Ca5Se4S (Immm) was studied in DFT-HSE06, where its calculated band gap Eg equals 3.0 eV.

Hf2PtAl3 (R-3m) was studied in DFT-r2SCAN, where its absolute local spin moment on Hf including SOC equals 0.07 μ_B.

Within DFT-r2SCAN, MgAu2ZnGa (P3m1) is found to have a nearest-neighbour bond length d(Au–Ga) of 2.52 Å, a nearest-neighbour bond length d(Au–Zn) of 2.54 Å and a nearest-neighbour bond length d(Mg–Au) of 2.73 Å.

Within r2SCAN+rVV10, C12H16N2O2S (P-1, no. 2) is found to have an electron occupation of the 2p subshell per carbon atom of 2.9, a VBM-referenced center of mass of the occupied C 2p partial DOS of -4.33 eV, an electron occupation of the 1s subshell per hydrogen atom of 0.7, a VBM-referenced center of mass of the occupied H 1s partial DOS of -5.11 eV, an electron occupation of the 2p subshell per oxygen atom of 4.8 and a VBM-referenced center of mass of the occupied O 2p partial DOS of -3.58 eV.